Simulation summary

| Formula | System | Theory | Remark | U_eff = E(q+1) + E(q−1) − 2E(q) at q = 0 [eV] |
|---|---|---|---|---|
| interstitial O defect in the near-interface region of a SiO₂/4H-SiC(112̄0) stack | 3.5 Å from interface 1 on the a-SiO₂ side, q = +1: 1 O + 1 Si neighbours, q = -2: 2 Si neighbours | TASK | one site in one model; the defect moves or rebonds away from this site; not converged with the cell's size; the same calculation in HSE06 missed its lab check | 3.21 |